Sc3P2Bi (P63/mmc), -4.5% uniaxial strain along [0001]; DFT-r2SCAN (remark: doubtful: the average over energy may be far from the value at the Fermi level itself, and can even change the other way); near-Fermi-level density of states (DOS, window half-width ≈ 0.4 eV) 0.330 states/eV per atom
FeCo4Ni8 (C2/m, monoclinic); DFT-PBEsol; near-Fermi-level density of states (DOS, window half-width ≈ 0.4 eV) 1.140 states/eV per atom; spin polarization near the Fermi level -62.22 %; G_VRH 117.8 GPa; VRH Young's modulus 302.3 GPa; largest atomic spin magnetic moment 2.643 Bohr magnetons; ν_VRH 0.283
LaNiSb (P6_3/mmc, hexagonal); DFT (LDA); near-Fermi-level density of states (DOS, window half-width ≈ 0.4 eV) 0.619 states/eV per atom
In5Te6 (C2/m); r²SCAN+rVV10+SOC; near-Fermi-level density of states (DOS, window half-width ≈ 0.4 eV) 0.290 states/eV per atom
RuO3 (R-3c, rhombohedral); MS-B86bl; near-Fermi-level density of states (DOS, window half-width ≈ 0.4 eV) 0.708 states/eV per atom
Ga5AlN3As3 (P3m1, trigonal), +2.4% biaxial strain in the (0001) plane; DFT-r2SCAN; near-Fermi-level density of states (DOS, window half-width ≈ 0.4 eV) 0.087 states/eV per atom; energy difference ΔE with respect to the unstrained lattice 12.21 meV/atom; mean in-plane stress σ∥ (positive = tensile) 4.806 GPa
Pd5Bi (Cmme), +2.25% uniaxial strain along [100]; DFT-PBEsol; near-Fermi-level density of states (DOS, window half-width ≈ 0.4 eV) 0.777 states/eV per atom; energy difference ΔE with respect to the unstrained lattice 2.748 meV/atom; tension-positive uniaxial stress 2.309 GPa
Sn4Cd2Se3Te3 (P2/m, monoclinic), at 2 GPa; DFT-r2SCAN; near-Fermi-level density of states (DOS, window half-width ≈ 0.4 eV) 0.117 states/eV per atom
TaVSe5 (P-1, triclinic); DFT-r2SCAN; near-Fermi-level density of states (DOS, window half-width ≈ 0.4 eV) 0.523 states/eV per atom
FeCo15Ni4 (P4/mmm); DFT-PBEsol; near-Fermi-level density of states (DOS, window half-width ≈ 0.4 eV) 1.112 states/eV per atom; spin polarization near the Fermi level -60.06 %; largest atomic spin magnetic moment 2.466 Bohr magnetons
Cr4AlGa (P4/nmm, tetragonal); HSE12s; near-Fermi-level density of states (DOS, window half-width ≈ 0.4 eV) 0.470 states/eV per atom
C14 YOs2 (P6_3/mmc, hexagonal), +3.6% biaxial strain in the (0001) plane; DFT-r2SCAN; near-Fermi-level density of states (DOS, window half-width ≈ 0.4 eV) 0.952 states/eV per atom; energy difference ΔE with respect to the unstrained lattice 30.70 meV/atom; mean in-plane stress σ∥ (positive = tensile) 8.132 GPa
Co5Ga6 (Immm), -2% uniaxial strain along [100]; DFT-r2SCAN (remark: doubtful: the average over energy may be far from the value at the Fermi level itself, and can even change the other way); near-Fermi-level density of states (DOS, window half-width ≈ 0.4 eV) 0.477 states/eV per atom
W3GaC2 (P63/mmc), -1.6% biaxial strain in the (0001) plane; DFT (LDA); near-Fermi-level density of states (DOS, window half-width ≈ 0.4 eV) 0.624 states/eV per atom
LaRuIrAsP (C222); DFT-PBEsol; near-Fermi-level density of states (DOS, window half-width ≈ 0.4 eV) 0.522 states/eV per atom; maximum phonon frequency at Γ (simulation cell) 369.5 cm⁻¹; energy per atom referenced to the C2221 atomic arrangement 7.826 meV/atom
Ta3WAs4 (Cm); DFT-PBEsol; near-Fermi-level density of states (DOS, window half-width ≈ 0.4 eV) 0.423 states/eV per atom; energy per atom referenced to the Cc atomic arrangement -0.051 meV/atom